| Compound | Case | Method | Remark | Quadrupole coupling C_Q of ¹⁷O [MHz] |
|---|---|---|---|---|
| amorphous phase of InGaZnO$_4$ (3 K/ps quench) | O atom (bonded to 1 In and 2 Ga; 3.19 Å from the defect) at an O vacancy holding one H (charge -1; as H on metal; the missing O was bonded to 1 Ga and 2 Zn; nearest metals Ga at 1.8 Å, Zn at 2.0 Å, Zn at 2.7 Å, Ga at 3.0 Å and Ga at 3.3 Å) | HSE06 on r2SCAN geometries | such values missed their lab check; a learned potential made the glass; metals trap two of the electrons, and in HSE06 such forms are almost never as stable as charge +1; includes a lasting rearrangement of the glass | 5.92 |